First-principles data

Within r²SCAN, WPtCu (No. 129) is found to have an orbital-resolved DOS at E_F for W 5d (eV⁻¹ per W atom) of 0.51, an orbital-resolved DOS at E_F for Pt 5d (eV⁻¹ per Pt atom) of 0.26 and an orbital-resolved DOS at E_F for Cu 3d (eV⁻¹ per Cu atom) of 0.16.
Ag₃Zn₂Ga₄ (No. 156) was studied in r²SCAN, where its mean Bader atomic volume of silver equals 17.9 Å3, its mean Bader atomic volume of zinc equals 15.4 Å3 and its mean Bader atomic volume of gallium equals 17.0 Å3.
Within r2SCAN+U, NiTi₄(PO₄)₆ (No. 148) is found to have an elastic tensor component C11 of 245 GPa, an elastic tensor component C12 of 104 GPa, an elastic tensor component C13 of 66.7 GPa, an elastic tensor component C33 of 151 GPa, an elastic tensor component C44 of 51.4 GPa and an elastic tensor component C14 of -5.4 GPa.
Sc₂Mo₃Si₄ (No. 62) was studied in r²SCAN, where its resistivity × MFP, worst axis equals 136 ×10⁻¹⁶ Ω m².